Simulation summary

HSE06 at r²SCAN's lattice predicts that interstitial silicon (Si_i) in Si (charge +2, Td symmetry, atom: the defect's Si, with 10 Si as neighbours) has an Einstein frequency along the stiffest axis (all other atoms fixed, 64-site supercell, single k-point) of 237 cm⁻¹.

r²SCAN gives phosphorus substituting for silicon neighboring interstitial carbon (P_Si–C_i) in 4H-SiC (4H polytype, charge 0, Cs symmetry, atom: the defect's C, with 1 C, 1 P and 3 Si as neighbours) an Einstein frequency along the stiffest axis (all other atoms fixed) of 1220 cm⁻¹, a single-atom vibrational frequency along the axis of intermediate stiffness with all other atoms frozen of 772 cm⁻¹ and an Einstein wavenumber along the softest principal axis (all other atoms fixed) of 378 cm⁻¹.